1. CdAgPO4 (Cmcm), (001) biaxial strain, ε = -0.5%: PBEsol calculated Eg^dir 1.722 eV
2. Hf4Al2CN (P-3m1), biaxially strained by +1.5% in the (0001) plane, cell otherwise fixed: LDA N(E) within ~0.2 eV of EF 0.354 states/eV per atom, E_strain 8.095 meV atom⁻¹, mean in-plane stress (negative in compression) 5.403 GPa
3. GeHfO4 (P312): PBE0 calculated Eg^dir 6.862 eV
4. In2NiAg2Cu7 (Pmm2), cell parameters taken from Pt2NiAg2Cu7: r2SCAN+rVV10 calculated energy band gap 0.00 eV